PBE0-D3(BJ) run on gas-phase reaction SiMe3(NHSiMe3) + NH3 → SiMe3(NH2) + SiMe3(NH2) (remark: not checked against measurements; the barrier from the reactants' complex may be much higher) finished: one-step activation enthalpy at 298 K relative to the separated reactants = 152.8 kJ mol⁻¹, entropy change from separated reactants to the transition state of one step (298 K, 1 bar) = -164 J/(mol K)
ωB97M-V//ωB97X-D3(BJ) run on vapor-phase ligand metathesis of WCl5 with SiH(CH3)3 giving WHCl4 and SiCl(CH3)3 (remark: not checked against measurements; strong spin-orbit coupling is left out) finished: enthalpy of the doublet transition state relative to the separated reactants at 298 K = 18.7 kJ mol⁻¹
CCSD(T)//PBE0-D3(BJ) run on gas-phase reaction Zr(NHMe)(NMe2)3 → ZrH(NMe2)3 + HN=CH2 (remark: not checked against measurements; the saddle lies below the separated products) finished: Δ‡H at 298 K (one step) = 168.5 kJ mol⁻¹
PBE0-D3(BJ)//ωB97X-D3(BJ) run on the gas-phase protolysis NbF5 + HCOOH → Nb(HCOO)F4 + HF (remark: the same calculation in ωB97M-V missed its lab check on activation energies; the saddle lies below the separated products) finished: enthalpy barrier at 298 K with respect to the free reactants on the singlet potential energy surface = 2.7 kJ mol⁻¹
PBE0-D3(BJ)//ωB97X-D3(BJ) run on the gas-phase reaction SiCl3(CH2CH2CH3) + Si(OOH)(OSiH3)3 → Si(OSiH3)3(OOSiCl2(CH2CH2CH3)) + HCl, second reactant: a molecular model of a hydroperoxide; surface modeled: silica (remark: not checked against measurements) finished: enthalpy barrier at 298 K with respect to the free reactants on the singlet potential energy surface = 75.8 kJ mol⁻¹
PBE0-D3(BJ) run on the gas-phase reaction MgCp2 + HF → MgCpF + CpH (remark: not checked against measurements; the saddle lies below the separated products; the reactants first form a complex; the barrier from the reactants' complex may be much higher) finished: one-step activation enthalpy at 298 K relative to the separated reactants = -30.8 kJ mol⁻¹, entropy change from separated reactants to the transition state of one step (298 K, 1 bar) = -129 J/(mol K)
ωB97M-V//ωB97X-D3(BJ) run on vapor-phase conversion of TaF5 to Ta(N(CH3)2)F4 by protonolysis with HN(CH3)2 (byproduct HF) (remark: this method missed its lab check on activation energies; the saddle lies below the separated products) finished: enthalpy barrier at 298 K with respect to the free reactants on the singlet potential energy surface = 38.3 kJ mol⁻¹
PBE0-D3(BJ) run on the gas-phase reaction SiH2(NMe2)2 → SiH(NMe2) + HNMe2 (remark: not checked against measurements) finished: Δ‡H at 298 K (one step) = 268.8 kJ mol⁻¹, entropy change from reactants to transition state at 298 K and 1 bar, one step = 4 J/(mol K)
r²SCAN-D4//PBE0-D3(BJ) run on gas-phase reaction Ti(NMe2)3(NEt2) → TiH(NMe2)3 + EtN=CHMe (remark: not checked against measurements) finished: Δ‡H at 298 K (one step) = 178.3 kJ mol⁻¹
r²SCAN-D4//PBE0-D3(BJ) run on gas-phase reaction Nb(NEtMe)5 + H2O → Nb(NEtMe)4(OH) + HNEtMe (remark: not checked against measurements; the reactants first form a complex; the barrier from the reactants' complex may be much higher) finished: one-step activation enthalpy at 298 K relative to the separated reactants = -12.4 kJ mol⁻¹
ωB97M-V//ωB97X-D3(BJ) run on gas-phase oxidative addition Mo(CH2CHCH2)Cp(CO) + CH3OH → MoH(CH2CHCH2)(CH3O)Cp(CO) (remark: this method missed its lab check on activation energies; part of the path wasn't followed, so the barrier may be higher) finished: enthalpy barrier at 298 K with respect to the free reactants on the singlet potential energy surface = 14.0 kJ mol⁻¹
ωB97M-V//PBE0-D3(BJ) run on the gas-phase reaction SiF3(NHiPr) → SiHF3 + HN=CMe2 (remark: not checked against measurements) finished: Δ‡H at 298 K (one step) = 283.9 kJ mol⁻¹, activation Gibbs energy ΔG‡ at 298 K and 1 bar for a single step = 288 kJ mol⁻¹, activation Gibbs energy ΔG‡ at 500 K and 1 bar for a single step = 290 kJ mol⁻¹, activation Gibbs energy ΔG‡ at 700 K and 1 bar for a single step = 293 kJ mol⁻¹
r²SCAN-D4//PBE0-D3(BJ) run on gas-phase reaction GeMe4 + HF → GeMe3F + CH4 (remark: not checked against measurements; the barrier from the reactants' complex may be much higher) finished: one-step activation enthalpy at 298 K relative to the separated reactants = 122.8 kJ mol⁻¹
ωB97M(2)//PBE0-D3(BJ) run on the gas-phase reaction LaH3 + H2O → LaH2(OH) + H2 (remark: not checked against measurements; the reactants first form a complex; the barrier from the reactants' complex may be much higher) finished: one-step activation enthalpy at 298 K relative to the separated reactants = -96.4 kJ mol⁻¹
PBE0-D3(BJ) run on the gas-phase reaction Ir(allyl)(C2H4)2 + NH3 → Ir(NH2)(C2H4)2 + propene (remark: not checked against measurements; the saddle lies below the separated products; the barrier from the reactants' complex may be much higher) finished: one-step activation enthalpy at 298 K relative to the separated reactants = 103.0 kJ mol⁻¹, entropy change from separated reactants to the transition state of one step (298 K, 1 bar) = -173 J/(mol K)
r²SCAN-D4//ωB97X-D3(BJ) run on the gas-phase ligand exchange Cu(acac)2 + Zn(C2H5)2 → Cu(C2H5)(acac) + Zn(C2H5)(acac), acac: acetylacetonate (remark: not checked against measurements; the saddle lies below the separated products) finished: enthalpy of the doublet transition state relative to the separated reactants at 298 K = -26.1 kJ mol⁻¹